Calculated properties

We ran r2SCAN+rVV10 on a surface Hf atom (bonded to 4 O and 4 F; 2.7 Å below the adsorbate-free surface's top heavy atom; one of 3 alike) beside intact adsorbed aniline on monoclinic HfO2 (-111) surface after fluorination (18.3 × 10¹⁴ F atoms/cm²) (adsorbed at a surface density of 0.76 × 10¹⁴ per cm²) (remark: the surface is metastable, as it has a lower form; a bond of the surface opens) and found that its distance from Hf to its nearest bonded O neighbour is 2.00 Å, its distance from Hf to its farthest bonded O neighbor is 2.16 Å, its distance from Hf to its nearest bonded F neighbour is 2.05 Å and its distance from Hf to its farthest bonded F neighbor is 2.45 Å.